DFT results

1. tetragonal Fr$_{4}$OsO$_{4}$ (I4/m): r2SCAN+rVV10 5d orbital population per Os atom (occupied states) 5.7, mean energy of the filled osmium 5d states measured from the valence band edge -3.49 eV, 2p orbital population per O atom (occupied states) 5.1, mean energy of the filled oxygen 2p states measured from the valence band edge -3.41 eV
2. Y3In2Al (P4/mmm): DFT (r2SCAN) 3p orbital population per Al atom (occupied states) 2.2, DOS-weighted average of E − E$_{F}$ over occupied Al 3p states -2.32 eV